First-principles data

Calculations on 90° Shockley partial dislocation with an W interstitial in Si (space group Fd-3m) (Burgers vector 1/6⟨112⟩, line along ⟨110⟩, glide plane (111), core structure: glide set, with the double-period reconstruction, one defect per 15.4 Å of line) with DFT (r2SCAN) (remark: this method missed its lab check) yield a defect–dislocation interaction energy at defect charge q = 0, with attraction counted as positive of 0.48 eV and a defect–dislocation interaction energy at defect charge q = +1, with attraction counted as positive of 0.47 eV.